DFT-LDA gives hexagonal WSbBr [P-6m2] a density of states within about 0.2 eV of the Fermi level of 0.805 states/eV per atom.
GGA-PBEsol gives orthorhombic Zn<sub>4</sub>S<sub>3</sub>Se [Cmmm] (remark: doubtful) a density of states within about 0.2 eV of the Fermi level of 0.180 states/eV per atom.
DFT-LDA predicts that D022 Pd<sub>3</sub>Nb [I4/mmm] has a density of states within about 0.2 eV of the Fermi level of 0.461 states/eV per atom and a mean Fermi velocity of 4.679 10⁵ m/s.
PW91 predicts that orthorhombic Ge<sub>7</sub>C [Amm2] has a density of states within about 0.2 eV of the Fermi level of 0.148 states/eV per atom.
PW91 gives hexagonal Nb<sub>3</sub>TaN<sub>4</sub> [P-6m2] (+1.5% uniaxial strain along [0001]) (remark: doubtful) a density of states within about 0.2 eV of the Fermi level of 0.081 states/eV per atom.
optB88-vdW predicts that In [Fm-3m] (remark: doubtful: the k-mesh, or the interpolation on it, may be too coarse) has a density of states within about 0.2 eV of the Fermi level of 0.433 states/eV per atom and a mean Fermi velocity of 14.30 10⁵ m/s.
r²SCAN predicts that cubic W<sub>7</sub>Ru [Im-3m] has a density of states within about 0.2 eV of the Fermi level of 0.693 states/eV per atom.
GGA-PBEsol predicts that orthorhombic TaAlS<sub>4</sub> [Cmmm] has a density of states within about 0.2 eV of the Fermi level of 0.160 states/eV per atom.
revTPSS gives tetragonal NiPt<sub>2</sub>Fe<sub>2</sub> [I4mm] (on the lattice of Fe2Co2Ni) a density of states within about 0.2 eV of the Fermi level of 1.013 states/eV per atom, a spin polarisation near the Fermi level of 0.61 % and a largest spin moment on one atom of 2.109 μB.
GGA-PBE gives cubic In<sub>2</sub>Au [Fm-3m] (-1% biaxial strain in the (001) plane) a density of states within about 0.2 eV of the Fermi level of 0.353 states/eV per atom, a mean Fermi velocity of 11.33 10⁵ m/s, an energy relative to the unstrained cell of 1.111 meV/atom and a mean in-plane stress, positive in tension of -0.785 GPa.
GGA-PBE gives CsV2P2 [I4/mmm] a density of states within about 0.2 eV of the Fermi level of 0.935 states/eV per atom.
DFT-LDA predicts that trigonal CrTiC [P3m1] (on the lattice of TiWC) has a density of states within about 0.2 eV of the Fermi level of 1.060 states/eV per atom, a mean Fermi velocity of 1.477 10⁵ m/s, a spin polarisation near the Fermi level of -28.66 % and a largest spin moment on one atom of 0.585 μB.
DFT-LDA predicts that AlInAs2 [P-3m1] has a density of states within about 0.2 eV of the Fermi level of 0.434 states/eV per atom.
GGA-PBE gives trigonal SiSn [P-3m1] a density of states within about 0.2 eV of the Fermi level of 0.303 states/eV per atom.
optB86b-vdW gives tetragonal TaVC<sub>2</sub> [P4/mmm] a density of states within about 0.2 eV of the Fermi level of 0.511 states/eV per atom and a mean Fermi velocity of 5.123 10⁵ m/s.
WC predicts that a sheet of CuBi2S4 has a density of states within about 0.2 eV of the Fermi level of 0.539 states/eV per atom.